We ran r2SCAN meta-GGA on GeMoO₄ in I4₁md and found that its magnetic moment is 0.33 μB per atom.